formula; symmetry; case; method; remark; result
Pb₅SO₈; P2₁/c; +1% isotropic strain within the (001) plane; DFT (PBEsol); -; minimum optical phonon frequency ω_min at the Γ point (imaginary modes negative) 24.63 cm^-1
AlFeRu₂; Fm3̄m; -; MACE-MPA-0 (machine-learned potential); not the ground state; minimum optical phonon frequency ω_min at the Γ point (imaginary modes negative) 175.9 cm^-1
In₃Zn₂Y₃; P6̄2m; -; HSE06 hybrid DFT; doubtful: it relaxed to a cell whose proportions differ from the given one's by over 8%; minimum optical phonon frequency ω_min at the Γ point (imaginary modes negative) 61.15 cm^-1
Bi₂CuLu; P4/nmm; -; HSE06 hybrid DFT; -; minimum optical phonon frequency ω_min at the Γ point (imaginary modes negative) 18.21 cm^-1
Au₆La₂Si; P3̄m1; -; PET-MAD-S 1.6 (machine-learned potential); -; minimum optical phonon frequency ω_min at the Γ point (imaginary modes negative) 47.50 cm^-1
Pt₃SrB; P4mm; -; DFT (PBEsol); -; minimum optical phonon frequency ω_min at the Γ point (imaginary modes negative) 94.21 cm^-1
AuCa₂O₂Cl; R3̄m; -; DFT-LDA; -; "minimum optical phonon frequency ω_min at the Γ point (imaginary modes negative) 79.23 cm^-1; direction-averaged optical dielectric constant 4.417; zero-frequency electronic refractive index (directional average) 2.102; optical anisotropy Δn (ne − no) -0.121"
Al₃In₄N₂Sb₅; R3m; -; PET-OMat-S (machine-learned potential); -; minimum optical phonon frequency ω_min at the Γ point (imaginary modes negative) -153.4 cm^-1
CdAuLaCa; F4̄3m; -; PET-OMAD-S (machine-learned potential); -; minimum optical phonon frequency ω_min at the Γ point (imaginary modes negative) 53.58 cm^-1
Ga₂Sc₆N; Fm3̄m; -; MACE-MPA-0 (machine-learned potential); -; minimum optical phonon frequency ω_min at the Γ point (imaginary modes negative) 57.60 cm^-1
Ga₂BN₃; Imm2; under 2.5 GPa; GAM; -; minimum optical phonon frequency ω_min at the Γ point (imaginary modes negative) 164.4 cm^-1
Nb2MoPt; P4/mmm; -; HSE06 hybrid DFT; -; minimum optical phonon frequency ω_min at the Γ point (imaginary modes negative) 112.6 cm^-1
VNb₃O₈F₄; Pmm2; -; PET-MAD-S 1.6 (machine-learned potential); -; minimum optical phonon frequency ω_min at the Γ point (imaginary modes negative) -222.7 cm^-1
PbTi₄SiN₂; P6̄m2; -; PET-OMat-S (machine-learned potential); -; minimum optical phonon frequency ω_min at the Γ point (imaginary modes negative) 61.05 cm^-1
OsMnSi₂; P2₁; -; PET-OMat-S (machine-learned potential); -; minimum optical phonon frequency ω_min at the Γ point (imaginary modes negative) 125.0 cm^-1
MoHfCa₂O₆; Fm3̄m; -; SevenNet-0 (machine-learned potential); -; minimum optical phonon frequency ω_min at the Γ point (imaginary modes negative) -241.4 cm^-1
BAl₃Sb₂As₂; Cmm2; -; PET-OMat-S (machine-learned potential); -; minimum optical phonon frequency ω_min at the Γ point (imaginary modes negative) 76.94 cm^-1
InSbS₃Se; P1; -; DFT (PBEsol); doubtful: it relaxed to a cell whose proportions differ from the given one's by over 8%; "minimum optical phonon frequency ω_min at the Γ point (imaginary modes negative) 51.35 cm^-1; direction-averaged optical dielectric constant 7.296; zero-frequency electronic refractive index (directional average) 2.701"
Sn₂Cu₂Ca; C2/m; -; SevenNet-0 (machine-learned potential); -; minimum optical phonon frequency ω_min at the Γ point (imaginary modes negative) 76.02 cm^-1
Cs2NaTa3O9; P-3m1; -; DFT (PBEsol); -; "minimum optical phonon frequency ω_min at the Γ point (imaginary modes negative) -143.8 cm^-1; direction-averaged optical dielectric constant 6.060; zero-frequency electronic refractive index (directional average) 2.462"
C6H9InF3NO; P21/c; -; SevenNet-l3i5+D3(BJ) (machine-learned potential); -; minimum optical phonon frequency ω_min at the Γ point (imaginary modes negative) 29.20 cm^-1
InGa₂AgSc₄; R3̄m; -; PET-OMat-S (machine-learned potential); -; minimum optical phonon frequency ω_min at the Γ point (imaginary modes negative) 54.05 cm^-1
TaWMo2Si2Ge6; Imm2; -; MACE-MPA-0 (machine-learned potential); -; minimum optical phonon frequency ω_min at the Γ point (imaginary modes negative) 111.4 cm^-1
PbSn₄; P3̄m1; -; DFT (PBEsol); -; minimum optical phonon frequency ω_min at the Γ point (imaginary modes negative) 18.16 cm^-1
Ni₃Co₃Fe; R3m; -; EAM (force field); -; minimum optical phonon frequency ω_min at the Γ point (imaginary modes negative) 55.56 cm^-1
HfPbAg₂O₄; P6̄m2; -; PET-OMat-S (machine-learned potential); -; minimum optical phonon frequency ω_min at the Γ point (imaginary modes negative) -145.6 cm^-1
WCoNi2Al4; P4/mmm; -; PET-OMat-S (machine-learned potential); doubtful: it relaxed to a cell whose proportions differ from the given one's by over 8%; minimum optical phonon frequency ω_min at the Γ point (imaginary modes negative) 63.37 cm^-1
SnSb₂Se₂Te₂; I4̄m2; -; PET-OMat-S (machine-learned potential); -; minimum optical phonon frequency ω_min at the Γ point (imaginary modes negative) -126.0 cm^-1
CaBi2ZrO6; R3; -; SevenNet-0 (machine-learned potential); -; minimum optical phonon frequency ω_min at the Γ point (imaginary modes negative) 69.20 cm^-1
Pb₂ZnTi; P4/mmm; -; DFT (PBEsol); -; minimum optical phonon frequency ω_min at the Γ point (imaginary modes negative) -35.85 cm^-1
hafnium disulfide; -; two-dimensional (2D) nanosheet; CHGNet 0.3.0 (machine-learned potential); -; minimum optical phonon frequency ω_min at the Γ point (imaginary modes negative) 146.4 cm^-1
K2NaFeBr6; Fm-3m; -; PET-OMat-S (machine-learned potential); not the ground state; minimum optical phonon frequency ω_min at the Γ point (imaginary modes negative) -38.99 cm^-1